Simulation summary

alpha-aluminium oxide, Ta replacing Al, charge state 0, 2 unpaired spins, defect concentration 1e20 cm⁻³ / HSE06 (partly with r2SCAN force constants) + T-matrix and Boltzmann transport (remark: the same calculation in r2SCAN missed its lab check; leaves out scattering by the defect's spin or reorientation; may not be converged in the phonon mesh; the force constants are rough) / phonon thermal conductivity normal to the c-axis at room temperature 23.6 W/(m·K) / phonon thermal conductivity parallel to the c-axis at room temperature 24.3 W/(m·K)
monoclinic gallia, Al interstitial, q = +3, w/o free-carrier scattering, directional avg. / PBEsol (partly with r2SCAN force constants) + T-matrix and Boltzmann transport (remark: the same calculation in r2SCAN missed its lab check on dopants that give free carriers; the defect's scattering is probably a little low) / κ_ph (T = 300 K, n_def = 1 × 10¹⁷ cm⁻³) 17.0 W/(m·K) / phonon thermal conductivity at room temperature and a defect density of 1 × 10¹⁸ cm⁻³ 16.8 W/(m·K) / phonon thermal conductivity at room temperature and a defect density of 1 × 10¹⁹ cm⁻³ 15.9 W/(m·K) / phonon thermal conductivity at room temperature and a defect density of 1 × 10²⁰ cm⁻³ 11.4 W/(m·K) / lattice thermal conductivity at room temperature for a defect concentration of 1 × 10²¹ cm⁻³ 5.69 W/(m·K)